Calculated properties

Formula; Symmetry; System; Theory; Remark; Result
CaPdCuZn; R3m; (11-20) surface, 4.3 Å film; vdW-DF-C09; -; work function 3.58 eV
α-Cr; -; substitutional cobalt dopant, 1 out of 32; r2SCAN+rVV10; doubtful; substitution energy -6.75 eV
LaRh2SbAs; P4/nmm; -; PET-OMat-S (machine-learned potential); -; "elastic constant C44 43.57 GPa; Poisson's ratio (Hill average) 0.360; longitudinal speed of sound in a polycrystal 4.348 km/s; transverse speed of sound in a polycrystal 2.033 km/s; elastic Debye temperature 248.9 K"
Ga2GeO5; Pnnm; gallium-site carbon (5-fold site), 1 out of 8; r2SCAN; -; substitution energy 6.35 eV
(010)-oriented Au3InAl surface; P2_1/m; film 6.4 angstroms in thickness; r2SCAN; -; work function 4.49 eV
RhCo5Ni2; Pmmn; -; HSE06; -; "density of states within about 0.4 eV of the Fermi level 0.349 states/eV per atom; spin polarisation near the Fermi level -42.69 %; largest spin moment on one atom 2.164 μB"
MgCd2SSe2; P3m1; -; r2SCAN+D3(BJ); -; "calculated widest gap near the Fermi level 0.755 eV; calculated gap between filled and empty levels 0.755 eV"
(100)-oriented TlHF2 surface; I4/mcm; film 11.7 angstroms in thickness; PET-MAD-S 1.6 (machine-learned potential); -; surface energy 0.19 J/m²